Computed values

Calculations on MgCdZnO₃ (space group P3m1) (+0.75% [1-100] uniaxial strain) with DFT-HSE06 yield a theoretical minimum vertical band gap of 1.994 eV.

Calculations on CdTlF₆ (space group R-3) with r2SCAN+SOC yield a V/N of 17 A^3/atom.